amorphous In-Ga-Zn oxide (In:Ga:Zn = 1:3:2), O atom (bonded to 2 Ga and 1 Zn; 3.28 Å from the defect) at an O vacancy (charge +2; the missing O was bonded to 2 In and 2 Zn; nearest metals In at 2.0 Å, In at 2.2 Å, Zn at 2.7 Å, Zn at 3.2 Å and Zn at 3.7 Å); r²SCAN (remark: not checked against measurements; a learned potential made the glass; without the cell's charged background, about 0.2 eV higher per unit of positive charge; with the core hole its sign may differ); O 1s XPS binding energy shift (initial-state approximation) referenced to the mean of all O sites in the defect-free film: 0.31 eV; ΔE_B(O 1s, initial state) with respect to the same site in the defect-free cell: 0.38 eV